Q: What does PBE give for CeIr3 (Pm-3m)?
A: The density is 17.52 g/cm3, the signed distance to the hull of all other phases (positive above) is 79 meV atom⁻¹, the cohesive energy is 7.12 eV per atom and the total DOS at the Fermi energy is 0.70 per eV per atom.

Q: What does r2SCAN+rVV10 give for K<sub>2</sub>PdC<sub>2</sub> (P-3m1)?
A: The density is 2.97 g/cm3, the signed distance to the hull of all other phases (positive above) is -6 meV atom⁻¹ and the cohesive energy is 4.38 eV per atom.

Q: What does r2SCAN+U give for tetragonal RbCrF<sub>3</sub> perovskite?
A: The density is 4.21 g/cm3 and the signed distance to the hull of all other phases (positive above) is 34 meV atom⁻¹.

Task: estimate the r2SCAN+D4 result for H<sub>4</sub>POBr (P1).
Answer: density 2.13 g/cm3

Task: estimate the r2SCAN+rVV10 result for Sn<sub>2</sub>P<sub>2</sub>S<sub>6</sub> (Pc).
Answer: density 3.27 g/cm3, signed distance to the hull of all other phases (positive above) 26 meV atom⁻¹ and cohesive energy 3.65 eV per atom
In the lab, it shows a density of 3.54 g/cm³ (298 K).

Task: estimate the r2SCAN+U result for CuNiF<sub>4</sub> (I4<sub>1</sub>md).
Answer: density 4.94 g/cm3 and signed distance to the hull of all other phases (positive above) 18 meV atom⁻¹

Q: What does r2SCAN give for Cs2CdGe (P63/mmc)?
A: The density is 3.41 g/cm3, the signed distance to the hull of all other phases (positive above) is 84 meV atom⁻¹, the cohesive energy is 1.68 eV per atom and the total DOS at the Fermi energy is 0.57 per eV per atom.

Task: estimate the r2SCAN result for LiNiSn (P6<sub>3</sub>/mmc).
Answer: density 6.74 g/cm3, signed distance to the hull of all other phases (positive above) 22 meV atom⁻¹, cohesive energy 3.46 eV per atom and total DOS at the Fermi energy 0.36 per eV per atom

Task: estimate the r2SCAN result for GdRh<sub>3</sub>PdPb (R3m).
Answer: density 11.86 g/cm3, signed distance to the hull of all other phases (positive above) 193 meV atom⁻¹, cohesive energy 4.84 eV per atom and total DOS at the Fermi energy 0.94 per eV per atom

Q: What does r2SCAN give for Y2Pt3Zn (P63/mmc)?
A: The density is 12.48 g/cm3, the signed distance to the hull of all other phases (positive above) is 38 meV atom⁻¹, the cohesive energy is 5.58 eV per atom and the total DOS at the Fermi energy is 0.47 per eV per atom.

Q: What does r2SCAN give for BaAl2S4 (Cccm)?
A: The density is 2.94 g/cm3, the signed distance to the hull of all other phases (positive above) is -44 meV atom⁻¹ and the cohesive energy is 4.74 eV per atom.

Task: estimate the PBE result for Cs<sub>2</sub>AuSb (Cmcm).
Answer: density 5.50 g/cm3 and cohesive energy 2.31 eV per atom

Q: What does r2SCAN+U give for K<sub>2</sub>CuCrF<sub>6</sub> (Fm-3m)?
A: The density is 3.76 g/cm3 and the signed distance to the hull of all other phases (positive above) is 46 meV atom⁻¹.

Task: estimate the r2SCAN result for GdW<sub>2</sub>N<sub>4</sub> (Pc).
Answer: density 11.02 g/cm3, signed distance to the hull of all other phases (positive above) 39 meV atom⁻¹, cohesive energy 6.59 eV per atom and total DOS at the Fermi energy 0.26 per eV per atom

Task: estimate the r2SCAN result for ScNi2Zn (Fm-3m).
Answer: density 7.08 g/cm3, cohesive energy 4.10 eV per atom and total DOS at the Fermi energy 0.69 per eV per atom

Task: estimate the r2SCAN result for OsSi2 (C2/m).
Answer: density 9.65 g/cm3, cohesive energy 6.23 eV per atom and total DOS at the Fermi energy 0.09 per eV per atom
Experiment gives OsSi2 (orthorhombic, Cmce) a density of 9.66 g/cm³ (X-ray density, X-ray diffraction).

Task: estimate the r2SCAN result for Li<sub>3</sub>SbO<sub>4</sub> (P2/c).
Answer: density 4.55 g/cm3 and cohesive energy 4.35 eV per atom

Task: estimate the r2SCAN result for Mn<sub>4</sub>FeIr (P-1).
Answer: density 9.50 g/cm3, cohesive energy 4.29 eV per atom and total DOS at the Fermi energy 0.531 per eV per atom

Task: estimate the r2SCAN+rVV10 result for Na<sub>2</sub>O<sub>2</sub>·2H<sub>2</sub>O (C2/m).
Answer: density 2.13 g/cm3, signed distance to the hull of all other phases (positive above) 71 meV atom⁻¹ and cohesive energy 3.46 eV per atom

Task: estimate the r2SCAN result for CsCuF4 (I4/mcm).
Answer: density 3.84 g/cm3, signed distance to the hull of all other phases (positive above) 47 meV atom⁻¹ and cohesive energy 3.46 eV per atom

Q: What does r2SCAN+U give for NbSbO<sub>4</sub> (Pnc2)?
A: The density is 5.69 g/cm3 and the signed distance to the hull of all other phases (positive above) is 96 meV atom⁻¹.
In the lab, NbSbO4 (stibiocolumbite, Pna21) shows a density of 5.68 g/cm³ (calculated from unit cell, X-ray).

Q: What does PBE give for MgZn<sub>2</sub>P<sub>2</sub> (P-3m1)?
A: The density is 4.08 g/cm3, the signed distance to the hull of all other phases (positive above) is -21 meV atom⁻¹ and the cohesive energy is 2.52 eV per atom.

Q: What does r2SCAN give for Y<sub>2</sub>Be<sub>2</sub>O<sub>5</sub> (P-1)?
A: The density is 4.07 g/cm3, the signed distance to the hull of all other phases (positive above) is 105 meV atom⁻¹ and the cohesive energy is 6.71 eV per atom.

Q: What does r2SCAN give for Ni<sub>3</sub>MoTe<sub>4</sub> (P-43m)?
A: The density is 6.86 g/cm3, the signed distance to the hull of all other phases (positive above) is 42 meV atom⁻¹, the cohesive energy is 3.76 eV per atom and the total DOS at the Fermi energy is 0.67 per eV per atom.